DFT results

Q: What does rev-vdW-DF2 give for the reaction Sc(Me-amd)2* → Sc(Me-amd)* + Me-amd* on Al/Sc-terminated Al3Sc(111) (Me-amd: N,N'-dimethylacetamidinate)?
A: The Sc-N distance in the transition state (breaking bond) is 2.90 Å, the magnitude of the transition state's imaginary frequency (rigid slab) is 55 cm-1, the net Bader charge on the adsorbate in the transition state is 0.00 e and the zero-point correction to the forward barrier is -0.01 eV.

Task: estimate the r2SCAN+rVV10 result for an inhibitor layer of pinacolborane (bound by HBpin + H* → BC6H12O2* + H2) on amorphous HfO2 with 6.7 OH per nm² (1.19 nm² cell) (remark: this method missed its lab check on layers' densities and losses; one patch of a glass that a learned potential made; sensitive to the site).
Answer: reaction energy per added molecule (from 0 to 0.8 per nm²) -1.88 eV, reaction energy per added molecule (from 0.8 to 1.7 per nm²) -1.58 eV and reaction energy per added molecule (from 1.7 to 2.5 per nm²) -1.50 eV

Task: estimate the r2SCAN with a full core hole result for an O atom (neighbours Ga at 1.85 Å (which has 4 O), In at 2.15 Å (6 O), In at 2.20 Å (5 O), In at 2.54 Å (6 O)) in amorphous In-Ga-Zn oxide (In:Ga:Zn = 4:1:1) (defect-free, quenched sample 1, 1 eV broadening, energy scale calibrated to ZnO's measured peak) (remark: such values missed their lab check; a learned potential made the glass).
Answer: onset of the O K-edge absorption (where the cross-section reaches 0.25 Mb) 531.80 eV, centroid of the O K-edge absorption (over 528 to 548 eV) 538.37 eV, peak energy of the O K-edge absorption (1st of 2 peaks) 533.5 eV and peak energy of the O K-edge absorption (2nd of 2 peaks) 538.6 eV

Task: estimate the optB88-vdW//r2SCAN+rVV10 result for pyridine adsorbed on a-WO3 surface (4.1 OH nm⁻²) representing the native oxide of tungsten (A = 1.46 nm² per cell) (remark: not checked against measurements; one patch of a glass that a learned potential made).
Answer: molecular adsorption energy (negative if bound) -1.28 eV

Q: What does RPBE give for an isolated W adatom on Ta(110) whose top layer contains Si at a fraction of 1/4 (remark: not checked against measurements; the adatom is metastable, as it's lower once it enters or rearranges the surface; the added element's arrangement is assumed)?
A: The hopping diffusion barrier in the easiest direction is 1.643 eV.

Task: estimate the ωB97X-D3(BJ) result for gaseous SiF2(OSiMe3)⁻ (singlet, anion of: difluoro(trimethylsiloxo)silicon).
Answer: shortest Si-F distance (center to ligand) 1.684 Å, longest Si-F distance (center to ligand) 1.696 Å, Si-O distance (center to ligand) 1.720 Å, F-Si-F angle (at the central atom) 96 degrees, smallest F-Si-O angle (at the central atom) 97 degrees and largest F-Si-O angle (at the central atom) 98 degrees

Task: estimate the r2SCAN+rVV10 result for a Ge dangling bond back-bonded to three O atoms near the GeO2/Ge(001) interface (3.7 Å into the amorphous GeO2 from interface 2, total charge 0, reaction: Ge• + NH3 → Ge-NH2 + H) (remark: one path at one site in one model; the bonds that change differ from those named; an end point may not be fully relaxed; not checked against measurements).
Answer: energy of the transition state relative to the neutral dangling bond alone and NH3 in the gas 0.91 eV

Task: estimate the HSE06 result for Fe(Si) in alpha-quartz silicon(IV) oxide (lowest-energy structure taken separately for each charge) (remark: the supercell may bias an open shell's anisotropy; not checked against measurements).
Answer: slope of the formation energy with tensile biaxial strain in the (001) plane (charge +1, Fermi level at the valence band top) 16 meV/%, slope of the formation energy with tensile strain under uniaxial stress along [100] (charge +1, Fermi level at the valence band top, minimum over orientations) 3 meV/% and slope of the formation energy with tensile strain under uniaxial stress along [100] (charge +1, Fermi level at the valence band top, maximum over orientations) 16 meV/%

Task: estimate the r2SCAN ΔSCF on r2SCAN+rVV10 geometries result for a surface Co atom (bonded to H and 9 Co; level with the adsorbate-free surface's top heavy atom; one of 2 alike) beside reacted SiHCl3 (split into Cl2Si (on Co), H (on Co) and Cl (on Co)) on pristine Co(0001) (adsorbed at a surface density of 1.19 × 10¹⁴ per cm²) (remark: its lab check passed, but had no case like this; its calibration, in a metal, may not carry over; other products may be lower; about the mean of a spin-split line).
Answer: core-level Co 2p3/2 binding energy (from the Fermi level, calibrated to one measured line) 778.33 eV

Q: What does ωB97X-D3(BJ) give for gaseous B(SH)3 (name: tris(sulfanyl)borane)?
A: The B-S distance (center to ligand) is 1.799 Å and the S-B-S angle is 120 degrees.

Q: What does detailed balance with unit sticking on r2SCAN+rVV10//rev-vdW-DF2 give for Al(N(CH3)2)Cl2(ads) on RhAl(110) terminated by a mixed Al/Rh layer (remark: the same calculation in rev-vdW-DF2 missed its lab check on binding energies)?
A: The log10 of the desorption rate constant in s⁻¹ (200 °C) is -8.7, the log10 of the desorption rate constant in s⁻¹ (300 °C) is -4.0 and the log10 of the desorption rate constant in s⁻¹ (400 °C) is -0.8.

Q: What does LAK on r2SCAN geometries give for an O atom (neighbours Ga at 1.83 Å (which has 4 O), Ga at 1.86 Å (3 O), Zn at 1.99 Å (4 O); 3.2 Å from the defect) at an O vacancy holding one H (charge 0; as H on metal; the missing O was bonded to 3 Ga; nearest metals Ga at 1.8 Å, Ga at 1.8 Å, Ga at 2.0 Å, Ga at 3.5 Å and Zn at 3.5 Å) in amorphous mixed oxide of indium, gallium and zinc in the atomic proportions 1:3:2 (remark: not checked against measurements; a learned potential made the glass; it may ionize in a larger cell; this form is never the stable one in HSE06)?
A: The isotropic ¹⁷O hyperfine coupling is -71.2 MHz, the principal ¹⁷O hyperfine value (smallest in size) is -63.1 MHz, the principal ¹⁷O hyperfine value (middle in size) is -63.5 MHz and the principal ¹⁷O hyperfine value (largest in size) is -87.0 MHz.

Task: estimate the ωB97M-V//r2SCAN+rVV10 result for the reaction GeH4(g) + Cl* → H* + GeH3Cl(g) (exchange with a surface group; the two bonds swap partners) at a surface Ge atom on Ge(001)-2x1:Cl (A = 2.56 nm² per surface cell) (remark: not checked against measurements).
Answer: activation barrier (from the adsorbed state) 1.27 eV, transition-state energy (relative to the separated reactants) 1.11 eV, reverse barrier (from the adsorbed products) 1.52 eV and overall barrier (largest rise from any state to a later one, desorption included) 1.27 eV

Task: estimate the DD-PBE0 on HSE06 geometries result for the (Al(Si) + Ni(i)) complex in elemental silicon (charge 0, spin 1/2, about Cs symmetry, nucleus: Si with 4 Si at 2.34 to 2.36 Å, 4.51 Å from the atom with the most spin, mean of 2 alike) (remark: the isotropic part lacks core polarization).
Answer: isotropic ²⁹Si hyperfine coupling a -12.7 MHz and axial ²⁹Si hyperfine coupling b (A∥ = a + 2b) -3.44 MHz

Q: What does ωB97M-V//ωB97X-D3(BJ) give for the gas-phase dissociation WO2Me → WO2 + CH3 (remark: not checked against measurements; spin-contaminated)?
A: The bond dissociation energy at 0 K is 3.42 eV.

Task: estimate the detailed balance with unit sticking on rev-vdW-DF2 result for the CH3C(CH2)CH3 adsorbate on the Al/Co-terminated CoAl(110) facet (remark: this method missed its lab check on binding energies).
Answer: log10 of the desorption rate constant in s⁻¹ (200 °C) 5.2, log10 of the desorption rate constant in s⁻¹ (300 °C) 7.4 and log10 of the desorption rate constant in s⁻¹ (400 °C) 8.9

Task: estimate the r2SCAN + T-matrix and Boltzmann transport result for Al(Ga) in gallium monoarsenide (electrically neutral) (remark: this method missed its lab check).
Answer: threshold defect concentration (lowering the lattice thermal conductivity at 300 K by 10%) 6.6e+19 cm⁻³

Task: estimate the r2SCAN result for an O atom (bonded to 3 Ga; 3.21 Å from the defect) at interstitial H (charge -1; as a hydroxyl; nearest metals Ga at 2.6 Å, Ga at 2.6 Å, Ga at 2.8 Å, Ga at 2.8 Å and Ga at 2.9 Å) in amorphous Ga2O3 (remark: not checked against measurements; a learned potential made the glass; metals trap two of the electrons, and in HSE06 such forms are almost never as stable as charge +1; without the cell's charged background, about 0.2 eV higher per unit of positive charge; with the core hole its sign may differ).
Answer: initial-state O 1s binding-energy shift (relative to its element's mean in the defect-free film) -0.31 eV and initial-state O 1s binding-energy shift (relative to the same atom without the defect) -0.51 eV

Q: What does r2SCAN ΔSCF on r2SCAN+rVV10 geometries give for a surface Pt atom (bonded to 9 Pt, and to C of the adsorbate; 0.1 Å above the adsorbate-free surface's top heavy atom; one of 5 alike) beside the adsorbed product of the step Mo(CO)6 → Mo(CO)5* + CO* on pristine Pt(111) (adsorbed at a surface density of 0.94 × 10¹⁴ per cm²) (remark: its lab check passed, but had no case like this; the program warned about the relaxation's electronic state; the product may have lower forms)?
A: The core-level Pt 4f7/2 binding energy (from the Fermi level, calibrated to one measured line) is 71.18 eV, the core-level Pt 4f7/2 binding-energy shift (relative to the substrate's own line) is 0.12 eV, the initial-state part of the Pt 4f7/2 shift (relative to the substrate's own line) is -0.21 eV and the final-state (screening) part of the Pt 4f7/2 shift (relative to the substrate's own line) is 0.33 eV.

Q: What does r2SCAN + one-dimensional multiphonon theory with HSE06 coupling give for N on O's site next to a vacancy of O in InGaZnO4 (P2/m) (with its cations ordered, on the O site with 2 Ga + 2 Zn neighbours at a mean 1.99 Å and the O site with 2 Ga + 2 Zn neighbours at a mean 1.99 Å, net spin 1 μB at charge +2 and 0 μB at charge +1, in a metastable form at charge +2) (remark: the pair isn't bound at some charges; one charge would lose its carrier to a band; such values missed their lab check badly, and real capture can be far faster)?
A: The direct multiphonon capture cross-section at 300 K (hole capture at charge +1) is 9.3e-23 cm².

Task: estimate the r2SCAN-D4/SMD//B3LYP-D4 result for the water-induced splitting of the Si–N linkage of Si(NHSiH3)(NH2)2-NHSiH3 (a molecular model of silicon nitride) in aqueous media (associative reaction in pure water with 3 more waters included explicitly) (remark: this method missed its lab check; ωB97M-V's Si-N barriers are far below those from measured etch rates).
Answer: Gibbs energy barrier at 25 °C (largest rise from the reactants or any minimum reached first) 69.5 kJ/mol and log10 of the Eyring rate per bond in s⁻¹ (25 °C, in pure water) 0.6

Q: What does RPBE on rescaled rev-vdW-DF2 geometries give for a substitutional Ti atom in the top layer of Ir(100) (remark: the same calculation in rev-vdW-DF2 missed its lab check on pure metals; the real surface reconstructs, unlike this one)?
A: The substitution energy (Ti taken from solid Ti, Ir returned to solid Ir) is -2.14 eV and the segregation energy (from the like site 3.8 Å deep, negative if this site is favored) is 0.18 eV.

Task: estimate the HSE06 (partly with r2SCAN force constants) + T-matrix and Boltzmann transport result for Ni(Si) in 3C-carborundum (F-43m, #216) (1×10²⁰ cm⁻³ of defects in the +2 charge state, neglecting phonon-carrier scattering) (remark: the same calculation in r2SCAN missed its lab check on dopants that give free carriers; the defect's scattering is probably a little low; may not be converged in the phonon mesh; from a small supercell, whose images affect the defect strongly).
Answer: reduction of the lattice thermal conductivity at 300 K 53 % and added thermal resistivity at 300 K 2.1 m K/kW

Q: What does transition-state theory with Eckart tunneling on r2SCAN-D4//ωB97X-D3(BJ) give for the gas-phase ligand exchange SiH2I2 + Zn(C2H5)2 → SiH2ICH2CH3 + Zn(C2H5)I (remark: not checked against measurements)?
A: The log10 of the rate constant in cm³ molecule⁻¹ s⁻¹ (100 °C, high-pressure limit) is -23.8, the log10 of the rate constant in cm³ molecule⁻¹ s⁻¹ (200 °C, high-pressure limit) is -22.1, the log10 of the rate constant in cm³ molecule⁻¹ s⁻¹ (300 °C, high-pressure limit) is -21.0 and the log10 of the rate constant in cm³ molecule⁻¹ s⁻¹ (400 °C, high-pressure limit) is -20.3.